First-principles data

We ran r²SCAN on a neutral Cu vacancy in Cu3Sn (P63/mmc) (Cu-rich) and found that its formation energy before relaxation is 0.46 eV and its total moment difference (final − initial) is 0.0 μ_B.
We ran r²SCAN on Vac(B)^{×} in Ni21Zn2B20 (I4/mmm, #139) (Wyckoff 16n, x = 0, y = 0.3, z = 0.35, boron-rich growth) and found that its formation energy before relaxation is 1.10 eV and its total moment difference (final − initial) is 0.0 μ_B.
When Vac(Ag)^{×} in kesterite-type Ag2ZnGeS4 (Ag-rich growth conditions, 2c site at fractional coordinates (0, 0.5, 0.25)) is calculated with r²SCAN, the formation energy before relaxation is 1.20 eV.
We ran r²SCAN on Vac(Cr)^{×} in Cr4As3 (Cm, #8) (2a position, fractional coordinates 0.35, 0, 0.04, chromium-rich environment) and found that its formation energy before relaxation is 0.50 eV and its total moment difference (final − initial) is 4 μ_B.
When a neutral Zn vacancy in Zn2TeSe (Cm) (site 2a at 0.24 0 0.75, Zn-rich) is calculated with r2SCAN+rVV10, the formation energy before relaxation is 3.00 eV and the total moment difference (final − initial) is 0.0 μ_B.
When Vac(Fe)^{×} in FeAl6 (Cmcm, #63) (at the Fe-rich extreme) is calculated with r²SCAN, the formation energy before relaxation is 2.45 eV and the total moment difference (final − initial) is 0.0 μ_B.
We ran r²SCAN on Vac(Ta)^{×} in Ta2C (Pnnm, #58) (at the Ta-rich extreme) and found that its formation energy before relaxation is 5.53 eV and its total moment difference (final − initial) is 0.0 μ_B.
We ran r2SCAN+rVV10 on a neutral Sb vacancy in ZnSiSb2 (I-42d) (Sb-rich) (remark: ends as Zn on Sb's site beside a vacancy of Zn) and found that its formation energy before relaxation is 3.34 eV.
We ran r²SCAN on Vac(Mo)^{×} in Mo15Se19 (P63/m, #176) (12i, frac. coords. 0.18 0.68 0.13, μ_Mo at the Mo-rich limit) and found that its formation energy before relaxation is 2.70 eV and its total moment difference (final − initial) is 0.0 μ_B.
We ran r²SCAN on a neutral Rh vacancy in CaRhIn (Pnma) (Rh-rich) and found that its formation energy before relaxation is 1.03 eV and its total moment difference (final − initial) is 0.0 μ_B.
When Vac(Cu)^{×} in Cu2SO4 (Fddd, #70) (at the Cu-rich extreme) is calculated with r2SCAN+rVV10, the formation energy before relaxation is 0.10 eV and the total moment difference (final − initial) is 1 μ_B.
We ran r²SCAN on Vac(N)^{×} in Ta3Zn2N (P4132, #213) (at the N-rich extreme) and found that its formation energy before relaxation is 4.06 eV and its total moment difference (final − initial) is 0.0 μ_B.
We ran r²SCAN on a neutral S vacancy in Ag2CuPS4 (I-4) (S-rich) and found that its formation energy before relaxation is 2.34 eV and its total moment difference (final − initial) is 0.0 μ_B.
When Vac(Ru)^{×} in Y2RuAu (P4/mmm, #123) (at the Ru-rich extreme) is calculated with r²SCAN, the formation energy before relaxation is 1.06 eV and the total moment difference (final − initial) is 0.0 μ_B.
When Vac(F)^{×} in rutile ZnF2 (at the F-rich extreme) is calculated with r²SCAN, the formation energy before relaxation is 5.81 eV and the total moment difference (final − initial) is 1 μ_B.
When Vac(Se)^{×} in LiCr2TiSe6 (P-3m1, #164) (2d position, fractional coordinates 1/3, 2/3, 0.1, selenium-rich environment) is calculated with r2SCAN+rVV10, the formation energy before relaxation is 2.12 eV and the total moment difference (final − initial) is 1.3 μ_B.
When Vac(O)^{×} in BaCu2O2 (I41/amd, #141) (at the O-rich extreme) is calculated with r²SCAN, the formation energy before relaxation is 4.83 eV and the total moment difference (final − initial) is 0.0 μ_B.
When Vac(S)^{×} in enargite-type Cu3PS4 (2a position, fractional coordinates 0, 0.14, 0.62, sulfur-rich environment) is calculated with r²SCAN, the formation energy before relaxation is 2.53 eV and the total moment difference (final − initial) is 0.0 μ_B.
When Vac(Sb)^{×} in orthorhombic Sb2O3 (Pccn, #56) (at the Sb-rich extreme) is calculated with r²SCAN, the formation energy before relaxation is 8.10 eV and the total moment difference (final − initial) is 1 μ_B.
We ran r²SCAN on Vac(Cu)^{×} in Zr3Cu4Si4 (Immm, #71) (at the Cu-rich extreme) and found that its formation energy before relaxation is 1.02 eV and its total moment difference (final − initial) is 0.0 μ_B.
When Vac(Cu)^{×} in LaCuOTe (P4/nmm, #129) (at the Cu-rich extreme) is calculated with r²SCAN, the formation energy before relaxation is -0.09 eV.
We ran r2SCAN+rVV10 on Vac(Te)^{×} in Ba6Te5 (C2/m, #12) (Wyck. 4h, x/a = 0, y/b = 0.17, z/c = 0.5, Te-rich chemical potentials) and found that its formation energy before relaxation is 4.51 eV and its total moment difference (final − initial) is -1.5 μ_B.
When Vac(Ba)^{×} in Ba2ZnAs2 (Ibam, #72) (at the Ba-rich extreme) is calculated with r2SCAN+rVV10, the formation energy before relaxation is 4.89 eV and the total moment difference (final − initial) is 0.0 μ_B.
When a neutral S vacancy in V3S (P42/nbc) (S-rich) is calculated with r²SCAN, the formation energy before relaxation is 4.15 eV and the total moment difference (final − initial) is 0.0 μ_B.